First-principles data

compound & functional & remark & formation energy (against CH4(g), H2O(g) and H2(g)) [eV] \\
\hline
CHOH adsorbed on the Ru(0001) surface & rev-vdW-DF2 & this method missed its lab check; some starts fell apart, so it may be short-lived & 1.15 \\